When the surface reaction CCHNH2_ads → CCHNH_ads + H_ads on CoSi2(110), Co/Si termination is calculated with harmonic transition-state theory on r2SCAN+rVV10//rev-vdW-DF2 (remark: the same calculation in rev-vdW-DF2 missed its lab check on barriers), the decadic logarithm of the forward rate coefficient in s⁻¹ at 200 °C is 3.1, the decadic logarithm of the forward rate coefficient in s⁻¹ at 300 °C is 4.6, the decadic logarithm of the forward rate coefficient in s⁻¹ at 400 °C is 5.6 and the log10 of the reverse rate coefficient in s⁻¹ per surface site at 300 °C, for unit coverages of the reacting species is 0.6.